DFT results

r2SCAN+rVV10 on rescaled r2SCAN geometries gives interstitial chlorine (Cl_i) diffusion in palladium silicide (Pd2Si) (P-62m, hexagonal) (Cl kicks out Pd and takes its lattice site en route) (remark: not checked against measurements; the whole cell distorts at a saddle, so it may depend much on the cell's size; the small cell strains the saddle, raising its energy; the barrier within one plane is at rougher settings; one hop wasn't confirmed by a DFT saddle, so a barrier may be higher; a lower path may have been missed) a migration energy E_m within the (001) plane excluding ZPE of 2.25 eV and a migration energy E_m within the (001) plane including r2SCAN ZPE of 2.25 eV.

DFT (r2SCAN) predicts that interstitial chlorine (Cl_i) diffusion in AlCTa2 (P63/mmc, hexagonal) (remark: not checked against measurements) has a migration energy E_m within the (001) plane excluding ZPE of 2.43 eV and a ZPE-corrected diffusion barrier in the (001) plane of 2.41 eV.

PBEsol on rescaled r2SCAN geometries gives interstitial argon (Ar_i) diffusion in titanium aluminide (TiAl) (P4/mmm, tetragonal) (remark: not checked against measurements; run without spin, though r2SCAN would give the crystal moments; reaching this path from the most stable site may cost more) a migration energy E_m within the (001) plane excluding ZPE of 1.35 eV and a migration energy E_m within the (001) plane including r2SCAN ZPE of 1.33 eV.

DFT (r2SCAN) gives interstitial fluorine (F_i) diffusion in titanium diboride (TiB2) (P6/mmm, hexagonal) (remark: not checked against measurements) a migration energy E_m within the (001) plane excluding ZPE of 1.21 eV and a ZPE-corrected diffusion barrier in the (001) plane of 1.17 eV.

DFT (r2SCAN) predicts that Cl migration by the interstitial mechanism in V2AlC (P63/mmc) (remark: not checked against measurements) has a migration energy E_m within the (001) plane excluding ZPE of 1.89 eV and a ZPE-corrected diffusion barrier in the (001) plane of 1.87 eV.

r2SCAN+rVV10 on rescaled r2SCAN geometries predicts that C migration by the interstitial mechanism in MoP (P-6m2) (remark: not checked against measurements) has a migration energy E_m within the (001) plane excluding ZPE of 1.12 eV and a migration energy E_m within the (001) plane including r2SCAN ZPE of 1.12 eV.